Calculated properties

| Crystal | Symmetry | System | Method | Result |
|---|---|---|---|---|
| LiNbO3-type ZnGeO3 | R3c | +2% biaxial strain in the (0001) plane | rigid-ion Morse (force field) | cell volume per atom 9.7 Å³/atom |
| Hf₂ZrTaO₈ | No. 25 | -0.5% biaxial strain in the (001) plane | DFT (PBE) | a-axis lattice constant 3.575 Å; unit-cell parameter b 3.579 Å; lattice parameter c 10.40 Å; crystal density 9.448 g/cm3; average nearest-neighbor distance ⟨d_NN⟩ 2.060 Å; minimum first-shell distance around Ta 2.039 Å |